DFT results

MnP-type nickel monosilicide (Pnma, No. 62), chromium at the nickel position (Cr$_\text{Ni}$); r2SCAN meta-GGA (remark: not checked against measurements); trace of the relaxation volume tensor 4.4 Å^3; local moment of the impurity atom 1.7 μ_B; difference in total spin moment between the defective and perfect supercells, M(defect) − M(perfect) 1.9 μ_B; biaxial strain coefficient of the formation energy, (001) plane, tensile strain positive 14 meV/%; strain coefficient of the formation energy for uniaxial stress along [100], tension positive -25 meV/%
beta-Ga2O3 (C2/m), C on O's site, charge +1, spin 1/2, on the O site with 3 Ga at a mean 1.87 Å, about Cs symmetry, nucleus: O with 4 Ga at 1.91 to 2.07 Å, 2.73 Å from the atom with the most spin, mean of 2 alike; HSE06 hybrid DFT (remark: this charge is never the stable one); p-orbital spin population in the atom's PAW sphere 0.023 electrons
3C-carborundum, boron at the carbon position (B$_\text{C}$), 3C polytype, charge 0, spin 1/2, about C1 symmetry, nucleus: C with 4 Si at 1.89 to 1.91 Å, 3.04 Å from the atom with the most spin; DD-PBE0 on HSE06 geometries; isotropic ¹³C hyperfine coupling constant 12.1 MHz; ¹³C anisotropic hyperfine parameter b (A∥ = a + 2b) 6.86 MHz; Voronoi spin population of the atom 0.063 electrons
hydroxylated (0001) face of hexagonal La$_2$O$_3$ at an areal OH density of 10.0 nm⁻², reaction HfCl4 → HfCl3* + Cl*, A = 1.20 nm² per cell; rev-vdW-DF2//r2SCAN+rVV10 (remark: r2SCAN+rVV10 missed its lab check on barriers; other bonds change too; the slab has a lower form; the surface has many forms, and lower ones may exist); transition-state energy referenced to the reactants at infinite separation -2.73 eV